Sc4Pt2Ga (R-3m) by r2SCAN → N(EF) with SOC 0.64 per eV per atom
La8Bi5As (I-4) by r2SCAN+rVV10 → N(EF) with SOC 0.90 per eV per atom
Ba2IrCu (Amm2) by r2SCAN → N(EF) with SOC 0.35 per eV per atom
HfPd5Al4 (P4/mmm) by r2SCAN → N(EF) with SOC 0.42 per eV per atom